DFT results

UCo2Pt2Sn [P-4m2] (superlattice, 2/2 stacking) was studied in LDA (remark: doubtful), where its magnetic moment per atom equals 0.01 μB per atom.